DFT results

B2 YIn (No. 221) by r²SCAN -> bulk modulus 61 GPa
triclinic Li3ZnNb4O12 (No. 1) by r²SCAN -> bulk modulus 150 GPa